DFT results

| Formula | Space group | Method | Magnetic moment per atom [μB/atom] |
|---|---|---|---|
| tetragonal sodium nitride NaN<sub>3</sub> | I4/mcm, No. 140 | PBEsol | 0.00 |